First-principles data

| compound | space group | functional | result | expt. |
|---|---|---|---|---|
| (110)-oriented orthorhombic CrSeS surface | Imma | r2SCAN meta-GGA | surface formation energy 0.37 J/m2 | - |
| (21-31)-oriented rhombohedral NaSn6Ge24WTe32 surface | R3m | r²SCAN+rVV10 | surface formation energy 0.42 J/m2 | - |
| zinc-blende indium monoarsenide | F-43m | r2SCAN meta-GGA | bulk modulus B 57 GPa | bulk modulus = 60 GPa (zincblende) |
| monoclinic CsNb30C15O6 | Cm | r2SCAN meta-GGA | atomic volume 14.6 Å3/atom | - |
| NaLiO | P63/mmc | HSE06 hybrid DFT | calculated direct gap E_g^dir 4.83 eV | - |
| trigonal ZnBe2N2 | P-3m1 | HSE06 hybrid DFT | minimum vertical separation between the two lowest conduction bands near the CBM (HSE06, up to 5 eV) 1.64 eV | - |
| hexagonal HgWSe2 | P63/mmc | r²SCAN+rVV10 | crystal density 10.00 g cm⁻³; E_compound − E_competing phases 26 meV atom⁻¹; E_coh per atom 4.07 eV atom⁻¹ | - |
| monoclinic Ta17Se3S4 | C2/m | r2SCAN meta-GGA | weighted surface energy of the Wulff shape 0.27 J/m2; percentage of total facet area from the dominant form in the equilibrium morphology 89 %; particle flatness (Wulff model) 14.40; crystal elongation from the Wulff construction 1.17; degree of sphericity of the equilibrium crystal habit 0.34 | - |